First-principles data

Crystal & System & Theory & Pair binding energy (positive = bound) for C_O⁴⁺ + Sr_Hf²⁻ -> (C_O-Sr_Hf)²⁺ [eV] & Pair binding energy (positive = bound) for C_O⁺ + Sr_Hf²⁻ -> (C_O-Sr_Hf)⁻ [eV] & Pair binding energy (positive = bound) for C_O⁰ + Sr_Hf²⁻ -> (C_O-Sr_Hf)²⁻ [eV] & Pair binding energy (positive = bound) for C_O⁻ + Sr_Hf²⁻ -> (C_O-Sr_Hf)³⁻ [eV] & Pair binding energy (positive = bound) for C_O²⁻ + Sr_Hf²⁻ -> (C_O-Sr_Hf)⁴⁻ [eV] \\
\hline
monoclinic HfO2 & substitutional carbon impurity at the oxygen site paired with a substitutional strontium impurity at the hafnium site & DFT (r2SCAN) & 2.72 & 1.17 & 0.61 & -0.47 & -1.68 \\